DFT results

amorphous In-Ga oxide (In:Ga = 3:1), In atom (bonded to 5 O; 3.79 Å from the defect) at interstitial H (charge -1; as a hydroxyl; nearest metals Ga at 2.5 Å, In at 2.6 Å, In at 2.9 Å, Ga at 3.0 Å and In at 3.1 Å); LAK on r²SCAN geometries (remark: such values missed their lab check, which had only other elements; a learned potential made the glass; metals trap two of the electrons, and in HSE06 such forms are almost never as stable as charge +1); quadrupole coupling C_Q of ¹¹⁵In 134 MHz
amorphous InGaZnO4 quenched at 3 K/ps, In atom (bonded to 5 O; 3.28 Å from the defect) at an O vacancy (charge +2; the missing O was bonded to 1 Ga and 2 Zn; nearest metals Ga at 2.0 Å, Zn at 2.1 Å, Zn at 2.7 Å, Ga at 3.1 Å and Ga at 3.1 Å); DFT (r2SCAN) (remark: such values missed their lab check, which had only other elements; a learned potential made the glass; the structure isn't a minimum in HSE06; includes a lasting rearrangement of the glass); quadrupole coupling C_Q of ¹¹⁵In 413 MHz; field-gradient asymmetry η 0.62
amorphous mixed oxide of indium, gallium and zinc in the atomic proportions 2:1:1, In atom (bonded to 6 O; 3.91 Å from the defect) at an O vacancy holding one H (charge -1; as H on metal; the missing O was bonded to 2 In and 1 Ga; nearest metals In at 1.9 Å, Ga at 2.1 Å, In at 2.3 Å, Zn at 2.7 Å and Zn at 3.2 Å); DFT (r2SCAN) (remark: such values missed their lab check, which had only other elements; a learned potential made the glass; it may ionize in a larger cell; metals trap two of the electrons, and in HSE06 such forms are almost never as stable as charge +1); quadrupole coupling C_Q of ¹¹⁵In -196 MHz; field-gradient asymmetry η 0.59
amorphous In-Ga oxide (In:Ga = 2:1), In atom (bonded to 5 O at 2.03 to 2.46 Å), defect-free, quenched sample 1; LAK on r²SCAN geometries (remark: such values missed their lab check, which had only other elements; a learned potential made the glass); quadrupole coupling C_Q of ¹¹⁵In 202 MHz
amorphous mixed oxide of indium, gallium and zinc in the atomic proportions 10:1:1, In atom (bonded to 5 O at 2.07 to 2.31 Å), defect-free, quenched sample 4; HSE06 on r²SCAN geometries (remark: such values missed their lab check, which had only other elements; a learned potential made the glass); quadrupole coupling C_Q of ¹¹⁵In -169 MHz
amorphous mixed oxide of indium, gallium and zinc in the atomic proportions 2:1:2, In atom (bonded to 5 O; 4.00 Å from the defect) at an O vacancy holding one H (charge -1; as H on metal; the missing O was bonded to 3 In; nearest metals In at 2.1 Å, In at 2.1 Å, In at 2.2 Å, Ga at 3.3 Å and In at 3.3 Å); DFT (r2SCAN) (remark: such values missed their lab check, which had only other elements; a learned potential made the glass; metals trap two of the electrons, and in HSE06 such forms are almost never as stable as charge +1); quadrupole coupling C_Q of ¹¹⁵In 229 MHz; field-gradient asymmetry η 0.76
amorphous In-Ga oxide (In:Ga = 1:1), In atom (bonded to 5 O; 2.83 Å from the defect) at interstitial H (charge +1; as a hydroxyl; nearest metals In at 2.6 Å, In at 2.7 Å, Ga at 2.8 Å, In at 2.8 Å and Ga at 2.9 Å); HSE06 on r²SCAN geometries (remark: such values missed their lab check, which had only other elements; a learned potential made the glass); quadrupole coupling C_Q of ¹¹⁵In 303 MHz
amorphous In2O3, In atom (neighbours O at 2.11, 2.21, 2.22, 2.23, 2.45 and 2.51 Å; H at 1.92 Å; nearest metal In at 3.33 Å; 1.92 Å from the defect) at an O vacancy holding one H (charge -1; as H on metal; the missing O was bonded to 3 In; nearest metals In at 1.8 Å, In at 1.9 Å, In at 2.2 Å, In at 3.5 Å and In at 3.5 Å); HSE06 on r²SCAN geometries (remark: such values missed their lab check, which had only other elements; a learned potential made the glass; it may ionize in a larger cell; metals trap two of the electrons, and in HSE06 such forms are almost never as stable as charge +1); quadrupole coupling C_Q of ¹¹⁵In 221 MHz; field-gradient asymmetry η 0.46